Calculated properties

HSE06@PBE predicts that a sheet of SnZnSe2 (+3.6% biaxial strain in its plane) (remark: doubtful) has an EA of 4.45 eV.
WC gives an atomically thin sheet of ScGeBiTe$_{4}$ (+3% equibiaxial in-plane strain) (remark: doubtful) an EA of 5.11 eV.
PBEsol predicts that a sheet of GeBiSbTe₄ (isotropic in-plane strain of +1.2%) (remark: doubtful) has an EA of 4.97 eV.
sX-LDA predicts that a sheet of Pb2SeTe (on the lattice of Sn2SeTe) (remark: doubtful) has an EA of 3.65 eV.
WC gives an atomically thin sheet of WMoS$_{3}$Se (remark: doubtful) an EA of 4.24 eV.
HSE06 gives an atomically thin sheet of SnMoS$_{4}$ (+0.8% equibiaxial in-plane strain) an EA of 5.86 eV.
r2SCAN predicts that an atomically thin sheet of bismuth oxyfluoride has an EA of 2.88 eV.
SCAN predicts that an atomically thin sheet of ScAlCl$_{6}$ (+0.75% equibiaxial in-plane strain) has an EA of 4.09 eV.
PBEsol gives an atomically thin sheet of SnPbSe$_{2}$ (remark: doubtful) an EA of 4.16 eV.
LDA predicts that a sheet of B2NSb (+1.5% biaxial strain in its plane) has an EA of 4.63 eV.
PBEsol gives a sheet of InGa2TeSe2 (+3% uniaxial strain in its plane, at right angles to a shortest lattice vector) (remark: doubtful) an EA of 4.14 eV.
PBEsol+D3(BJ)+U predicts that an atomically thin sheet of ordered CuBr$_{0.5}$I$_{0.5}$ (remark: doubtful) has an EA of 3.10 eV.
r2SCAN gives an atomically thin sheet of cesium oxide an EA of 0.78 eV.
WC gives a sheet of GaB3N2P2 (+2% uniaxial strain in its plane, at right angles to a shortest lattice vector, other dimensions held) (remark: doubtful) an EA of 3.47 eV.
LDA predicts that a sheet of Pb2SSe (remark: doubtful) has an EA of 3.26 eV.
HSEsol predicts that a sheet of Cd4Se3Te (remark: doubtful) has an EA of 4.63 eV.
LDA gives a sheet of Ge₃TeSeS₄ (fixed Sn₃TeSeS₄ cell) (remark: doubtful) an EA of 6.02 eV.
HLE17 gives an atomically thin sheet of NbSe$_{2}$Cl$_{2}$ (uniaxially strained in-plane by -2%, normal to a shortest lattice vector) an EA of 5.41 eV.
HSE06@PBE gives an atomically thin sheet of HfSSe an EA of 4.56 eV.
r2SCAN-L gives an atomically thin sheet of ordered SnSe$_{0.5}$Te$_{0.5}$ an EA of 3.38 eV.
PBEsol predicts that an atomically thin sheet of InSiTe$_{3}$ (+1.5% equibiaxial in-plane strain) has an EA of 4.47 eV.
PBEsol gives a sheet of Ge2Bi2Se5 an EA of 4.88 eV.
LDA gives an atomically thin sheet of Sn$_{2}$HfS$_{6}$ an EA of 5.89 eV.
HSE06 predicts that an atomically thin sheet of magnesium chloride (+0.5% equibiaxial in-plane strain) has an EA of 1.79 eV.